Calculated properties

Task: estimate the HSE06 hybrid DFT result for rhombohedral LaAlO3 (strained +3.6% in shear between [1-100] and [11-20]).
Answer: nearest-neighbor distance averaged over all atoms 2.012 angstrom, d_min(La–first shell) 2.476 angstrom and distance from La to its farthest first-shell neighbor 2.966 angstrom

Q: What does r2SCAN+D3(BJ) give for cubic NS2 (Im-3) (remark: doubtful: two programs disagree under rev-vdW-DF2)?
A: The nearest-neighbor distance averaged over all atoms is 1.540 angstrom.

Task: estimate the r2SCAN meta-GGA result for orthorhombic Cu3Mo13 (Amm2) (strained +2.25% in shear between [100] and [001]).
Answer: nearest-neighbor distance averaged over all atoms 2.627 angstrom, d_min(Mo–first shell) 2.640 angstrom and distance from Mo to its farthest first-shell neighbor 3.177 angstrom

Q: What does DFT (PBEsol) give for monoclinic Ca2SnN2 (C2/m) (lattice fixed to that of Ca2FeN2)?
A: The nearest-neighbor distance averaged over all atoms is 2.039 angstrom and the avg. NN distance at the Sn site (3 neighbors) is 2.077 angstrom.

Q: What does r2SCAN meta-GGA give for trigonal Lu3As2Se (P-3m1) (lattice fixed to that of Sc3As2Se)?
A: The nearest-neighbor distance averaged over all atoms is 2.718 angstrom and the avg. NN distance at the Lu site (6 neighbors) is 2.742 angstrom.

Task: estimate the r2SCAN meta-GGA result for a freestanding sheet of GeInGaTe4 (lattice fixed to that of GeBiGaTe4).
Answer: nearest-neighbor distance averaged over all atoms 2.863 angstrom, vertical distance between the top and bottom atoms 10.13 angstrom and avg. NN distance at the In site (6 neighbors) 3.012 angstrom

Task: estimate the HSE06 hybrid DFT result for monoclinic Pb3ZnSSe3 (Cm) (lattice fixed to that of Pb3CdSSe3).
Answer: nearest-neighbor distance averaged over all atoms 2.663 angstrom and avg. NN distance at the Zn site (6 neighbors) 2.882 angstrom

Task: estimate the r2SCAN meta-GGA result for Au4TeSe5 (I4/m) (on the lattice of Ag4TeSe5).
Answer: nearest-neighbor distance averaged over all atoms 2.717 angstrom and avg. NN distance at the Au site (6 neighbors) 2.776 angstrom

Task: estimate the r2SCAN meta-GGA result for tetragonal Ni5GaP (P4/mmm) (lattice fixed to that of Pd5GaP).
Answer: nearest-neighbor distance averaged over all atoms 2.498 angstrom and mean first-shell distance at the Ni site 2.628 angstrom

Q: What does r2SCAN meta-GGA give for tetragonal PtNi4Al5 (P4/m) ((001) biaxial strain, ε∥ = -3%, ε⊥ = 0)?
A: The nearest-neighbor distance averaged over all atoms is 2.438 angstrom, the d_min(Al–first shell) is 2.421 angstrom and the distance from Al to its farthest first-shell neighbor is 2.972 angstrom.

Q: What does r2SCAN+D3(BJ) give for monoclinic C4H6 (C2/m) ((001) biaxial strain, ε∥ = -2.25%, ε⊥ = 0)?
A: The nearest-neighbor distance averaged over all atoms is 1.115 angstrom, the d_min(H–first shell) is 1.091 angstrom and the distance from H to its farthest first-shell neighbor is 1.093 angstrom.

Task: estimate the r2SCAN meta-GGA result for tetragonal HfTiZr4Sn4 (P4/m) (lattice fixed to that of HfTiZr4Ga4).
Answer: nearest-neighbor distance averaged over all atoms 2.747 angstrom and avg. NN distance at the Sn site (9 neighbors) 2.819 angstrom

Q: What does DFT (PBEsol) give for tetragonal SrCu2GeSe4 (I-42m) (lattice fixed to that of SrCu2GeS4)?
A: The nearest-neighbor distance averaged over all atoms is 2.374 angstrom and the avg. NN distance at the Se site (3 neighbors) is 2.316 angstrom.

Task: estimate the r2SCAN meta-GGA result for Nb2Co3Al (P4/mmm) (+4.5% biaxial strain in the (110) plane, other dimensions held).
Answer: nearest-neighbor distance averaged over all atoms 2.601 angstrom, d_min(Al–first shell) 2.496 angstrom and distance from Al to its farthest first-shell neighbor 2.566 angstrom

Q: What does r2SCAN meta-GGA give for rhombohedral Sn5S2Se2Te (R3m) (lattice fixed to that of Pb5S2Se2Te)?
A: The nearest-neighbor distance averaged over all atoms is 2.902 angstrom and the avg. NN distance at the Sn site (6 neighbors) is 3.097 angstrom.

Q: What does HSE06 hybrid DFT give for Ga2S2Te (I41md) (+0.5% uniaxial strain along [100]) (remark: doubtful: the cell may not be fully relaxed)?
A: The nearest-neighbor distance averaged over all atoms is 2.350 angstrom, the d_min(Ga–first shell) is 2.298 angstrom, the distance from Ga to its farthest first-shell neighbor is 2.563 angstrom and the average Poisson strain is -0.027 %.

Task: estimate the r2SCAN meta-GGA result for rhombohedral Rh2CoNiAl4 (R-3m) (lattice fixed to that of Rh2CoPtAl4).
Answer: nearest-neighbor distance averaged over all atoms 2.566 angstrom and avg. NN distance at the Ni site (14 neighbors) 2.747 angstrom

Task: estimate the HSE06 hybrid DFT result for rhombohedral Rb2InBiCl6 (R3) (lattice fixed to that of K2InBiCl6).
Answer: nearest-neighbor distance averaged over all atoms 2.852 angstrom and avg. NN distance at the Rb site (6 neighbors) 3.337 angstrom

Q: What does r2SCAN+rVV10 give for orthorhombic CdSnSSe (Pmm2) (lattice fixed to that of PbSnSSe)?
A: The nearest-neighbor distance averaged over all atoms is 2.632 angstrom and the avg. NN distance at the Cd site (5 neighbors) is 2.901 angstrom.

Q: What does r2SCAN meta-GGA give for tetragonal VCrPt6 (P4/mmm) ((001) biaxial strain, ε∥ = +1.5%, ε⊥ = 0)?
A: The nearest-neighbor distance averaged over all atoms is 2.762 angstrom, the d_min(Cr–first shell) is 2.792 angstrom and the distance from Cr to its farthest first-shell neighbor is 2.797 angstrom.

Task: estimate the r2SCAN meta-GGA result for orthorhombic AlCoSe3 (Cmc21) (lattice fixed to that of FeCoSe3).
Answer: nearest-neighbor distance averaged over all atoms 2.349 angstrom and avg. NN distance at the Al site (6 neighbors) 2.424 angstrom

Q: What does DFT (PBEsol) give for orthorhombic CdHg3STe3 (Pmm2) (lattice fixed to that of ZnHg3STe3)?
A: The nearest-neighbor distance averaged over all atoms is 2.638 angstrom and the avg. NN distance at the Cd site (4 neighbors) is 2.646 angstrom.

Q: What does r2SCAN meta-GGA give for tetragonal Sc3Ni2Ag (P4/mmm) ((100) biaxial strain, ε∥ = +2.4%, ε⊥ = 0)?
A: The nearest-neighbor distance averaged over all atoms is 2.809 angstrom, the d_min(Ag–first shell) is 3.037 angstrom and the distance from Ag to its farthest first-shell neighbor is 3.536 angstrom.

Q: What does DFT (PBEsol) give for rhombohedral HgSnF6 (R-3) (lattice fixed to that of HgVF6)?
A: The nearest-neighbor distance averaged over all atoms is 2.014 angstrom and the avg. NN distance at the Sn site (6 neighbors) is 1.975 angstrom.